Simulation summary

Compound  Symmetry  System  Functional  Remark  Result
Sr3CuPtO6  No. 15  at a temperature of 300 K  r2SCAN  -  κ_L,a 5.4 W/m-K; lattice thermal conductivity along the b axis 3.9 W/m-K; lattice thermal conductivity along the c axis 6.0 W/m-K
Ti3Mn2Pt  No. 123  -  PBEsol+SOC  -  energy of the highest-frequency phonon mode 46 meV
C2H6N4O4PRb  No. 43  -  r²SCAN+rVV10 and r²SCAN  -  electron Fröhlich coupling constant 12.3; effective longitudinal optical phonon frequency 52 meV
LaAuOS  No. 67  -  r2SCAN  -  Au–S nearest-neighbor distance 2.37 angstrom; La–O nearest-neighbor distance 2.40 angstrom
CuInHfTe3  Cmcm  -  r²SCAN+rVV10  has imaginary modes; without LO-TO splitting  top zone-centre optical mode 180 cm⁻¹
rhombohedral BaTiO3  R3m  -  r2SCAN  signs depend on the cell's orientation  second-harmonic generation coefficient d33 20.9 pm/V; second-harmonic generation coefficient d31 7.82 pm/V; second-harmonic generation coefficient d22 1.19 pm/V
Nd2RhSi3  No. 191  -  r2SCAN  -  free-carrier plasma frequency 3.0 eV; rms Fermi velocity √⟨v_F²⟩ 0.38 ×10⁶ m/s; sum of the spin-up and spin-down DOS at the Fermi energy 0.51 per eV per atom; EPC constant λ 0.47; transport e-ph coupling strength (λ_tr) 0.46; phonon energy at 50% of the integrated transport EPC strength λ_tr 17 meV
α-LiAlO2  R-3m  at 300 K  r2SCAN  -  lattice thermal conductivity κ_L of an individual 100 nm crystallite along the a axis 24 W/m-K; κ_L along b in a single 100 nm grain 24 W/m-K; intragrain lattice thermal conductivity along c for a grain size of 100 nm 7.7 W/m-K
TbCoSi3  No. 107  -  r²SCAN+SOC  The undoped crystal's own electrons and holes change the coefficient by 10 μV/K or more up to 10²¹ per cm³ at 300 K, up to 10²¹ at 600 K and up to 10²¹ at 900 K, and the second set's often at heavier doping and lower temperature too. Those values, of which some even have their sign reversed, hang on the overlap, and on giving electrons and holes the same relaxation time  thermopower of the undoped material at room temperature assuming DOS-proportional scattering 8 μV/K; thermopower of the undoped material at 600 K assuming DOS-proportional scattering 13 μV/K; thermopower of the undoped material at 900 K assuming DOS-proportional scattering 11 μV/K
ordered MoTe0.5Se1.5  No. 156  -  r²SCAN and r²SCAN+rVV10  -  static k value 14.4
K2FeF5·H2O  No. 15  -  r²SCAN+U  has imaginary modes; without LO-TO splitting  top zone-centre optical mode 3268 cm⁻¹
cubic ruthenium ditelluride  -  -  r2SCAN  -  Ru–Te nearest-neighbor distance 2.67 angstrom
Ca4N2S  No. 63  electron transport  HSE06+SOC  -  thermoelectric power at 900 K and a carrier density of 1e+18 cm⁻³ -538 μV/K; thermoelectric power at 900 K and a carrier density of 1e+19 cm⁻³ -342 μV/K; thermoelectric power at 900 K and a carrier density of 1e+20 cm⁻³ -168 μV/K; thermoelectric power at 900 K and a carrier density of 1e+21 cm⁻³ -77 μV/K
BaPtSi  No. 198  -  PBEsol+SOC  -  energy of the highest-frequency phonon mode 46 meV
Sr2CoRuO6  No. 12  at a temperature of 600 K  r²SCAN+U  -  median mean free path of heat-carrying phonons 2.5 nm; median heat-carrier speed 2.9 km s⁻¹; median τ of heat-carrying phonons 1.3 ps
Ca2Mn2O2SeS  No. 8  -  r2SCAN  -  S rms displacement from equilibrium along a, ⟨u_a²⟩^(1/2), at 298 K 0.106 angstrom; rms displacement u_rms of S along [010] at T = 298 K 0.091 angstrom; square root of the c-axis mean-square displacement (MSD) of S at 298 K 0.097 angstrom